bixbyite In2O3, indium-site manganese (MnIn), charge +1, spin 3/2, on the In site with 6 O at a mean 2.18 Å, about S6 symmetry, nucleus: In with 6 O at 2.12 to 2.28 Å, 3.31 Å from the atom with the most spin, mean of 6 alike by PBEsol on HSE06 geometries (remark: the isotropic part lacks core polarization) -> isotropic ¹¹⁵In hyperfine coupling a 46.3 MHz, axial ¹¹⁵In hyperfine coupling b (A∥ = a + 2b) 1.88 MHz
GaInO4Zn (P2/m, No. 10), gallium vacancy (VGa), Ga and Zn ordered in rows, charge -2, spin 1/2, about Cs symmetry, nucleus: In with 6 O at 2.09 to 2.25 Å, 4.81 Å from the atom with the most spin, mean of 2 alike by hybrid DFT (HSE06) (remark: this charge is never the stable one; a lower, rearranged state exists; the state is in doubt; the isotropic part lacks core polarization) -> isotropic ¹¹⁵In hyperfine coupling a -9.71 MHz, axial ¹¹⁵In hyperfine coupling b (A∥ = a + 2b) 0.35 MHz